Calculated properties

gaseous NbCl5(NMe3)⁻, doublet, anion of: pentachloro(trimethylamine)niobium | ωB97X-D3(BJ) | distance from the Nb centre to the nearest ligand Cl atom 2.343 Å | largest Nb–Cl separation between centre and ligand 2.425 Å | d(Nb–N) 2.493 Å | Cl-Nb-Cl bond angle (min.) 88 degrees | largest ∠Cl–Nb–Cl 176 degrees | Cl-Nb-N bond angle (min.) 83 degrees
gaseous NbCl4(OtBu)⁻, doublet, anion of: (tert-butoxo)tetrachloroniobium | ωB97X-D3(BJ) | distance from the Nb centre to the nearest ligand Cl atom 2.356 Å | largest Nb–Cl separation between centre and ligand 2.441 Å | d(Nb–O) 1.834 Å | Cl-Nb-Cl bond angle (min.) 88 degrees | largest ∠Cl–Nb–Cl 174 degrees | Cl-Nb-O bond angle (min.) 92 degrees